CaAgAuSiS4 in C2 by r²SCAN0 => median photon energy hν for optical transitions 7.683 eV
Na2O6TeZr in R-3 by r²SCAN => median photon energy hν for optical transitions 9.548 eV
Bi2Li4Sr in C2/m by HSE06 => median photon energy hν for optical transitions 3.448 eV
CaMoO6Te in P-421m by DD-r²SCANH => median photon energy hν for optical transitions 9.182 eV
H12PbSnSr2 in R-3 by r²SCAN => median photon energy hν for optical transitions 5.497 eV, E_mix (ref. SrPbH6 and SrSnH6, both R-3) 1.084 meV/atom
Au4CsP2Rb in F222 by revPBE0 => median photon energy hν for optical transitions 4.405 eV
S3SbSi in R-3 by r²SCAN+D3(BJ) => median photon energy hν for optical transitions 4.151 eV
Ag4GeS6Si in Cm by DD-r²SCANH => median photon energy hν for optical transitions 6.672 eV
HfLi4Pb4Rh4Ti3 in P-43m by LAK => median photon energy hν for optical transitions 2.647 eV, E_mix (ref. LiHfRhPb and LiTiRhPb, both F-43m) 1.746 meV/atom
sodium thiophosphate in Pmn21 by r²SCANh => median photon energy hν for optical transitions 8.579 eV
InO3Si in P-31m by HLE16 => median photon energy hν for optical transitions 9.719 eV
Bi3Ir4SbSe4 in R3 by TASK => median photon energy hν for optical transitions 3.425 eV
AlGaGeMgN4 in Ima2 by LC-ωPBE => median photon energy hν for optical transitions 15.14 eV
SSiTe in P21/c by MN12-SX => median photon energy hν for optical transitions 6.225 eV
Br2CaH4O2 in C2/m by MN15-L => median photon energy hν for optical transitions 9.411 eV
disilicon dinitride oxide in Cmc21 by B3LYP => median photon energy hν for optical transitions 13.08 eV
La2VAsO8 in I-4m2 by M11-L => median photon energy hν for optical transitions 8.611 eV
As4Mg in P21/c by HSE06 => median photon energy hν for optical transitions 4.548 eV
LaAgSe2O8 in P-3m1 by PBEsol => median photon energy hν for optical transitions 7.820 eV
Mn3O6W in R-3 by r²SCAN (remark: not the ground state; doubtful: two programs disagree under PBEsol) => median photon energy hν for optical transitions 5.216 eV
MgO6Sn4Zn in Pm by DD-RSH-CAM => median photon energy hν for optical transitions 5.203 eV
O5SeSn in C2/c by r²SCAN => median photon energy hν for optical transitions 9.384 eV
lithium metathiogermanate in Imm2 by r²SCAN => median photon energy hν for optical transitions 6.955 eV
CuS3SnY in Ama2 by HSE06 => median photon energy hν for optical transitions 5.226 eV
lanthanum orthoantimonate in C2/c by r²SCAN => median photon energy hν for optical transitions 9.253 eV
AgCsMgS2 in Cmme by HSE06 => median photon energy hν for optical transitions 7.316 eV
BaTeS3 in Pnma by HSE06 => median photon energy hν for optical transitions 5.311 eV
SnSSe in Pmc21 by r²SCAN+D3(BJ) => median photon energy hν for optical transitions 5.185 eV
ClInO4Sb2 in P4/mmm by HSE12 => median photon energy hν for optical transitions 7.394 eV
AgSbSe in Pnma by HSE06 => median photon energy hν for optical transitions 3.469 eV
kononovite (FMgNaO4S) by r²SCAN => median photon energy hν for optical transitions 14.13 eV
OsGe in P213 by HSEsol => median photon energy hν for optical transitions 3.708 eV